Calculated properties

r2SCAN+rVV10 gives the reaction ZnEt* → Zn* + Et* (further dissociation; following ZnEt2 → ZnEt* + Et*; the grafted Zn is bonded to three Co of the surface) on bare Co(0001) (0.84 nm² cell) a Bader atomic charge Q(Co) of the reacting atom in the transition-state structure of 0.18 e, a Bader atomic charge Q(Zn) of the reacting atom in the transition-state structure of 0.26 e and a Bader atomic charge Q(C) of the reacting atom in the transition-state structure of -0.28 e.
r2SCAN+rVV10 gives the reaction O-Co(iPr-amd)* + N2H4 → O-Co(NHNH2)* + HiPr-amd (co-reactant's ligand exchange; following O-H* + Co(iPr-amd)2 → O-Co(iPr-amd)* + HiPr-amd; the grafted Co is bonded to one O and one OH of the surface; iPr-amd = N,N'-diisopropylacetamidinato) on α-cristobalite SiO2(101) terminated by 4.9 non-geminal single silanol groups per nm² (1.63 nm² surface cell) (remark: the reference surface isn't in its lowest form; the reference surface relaxed to a lower form) a Bader atomic charge Q(Co) of the reacting atom in the transition-state structure of 1.28 e and a Bader atomic charge Q(H) of the reacting atom in the transition-state structure of 0.51 e.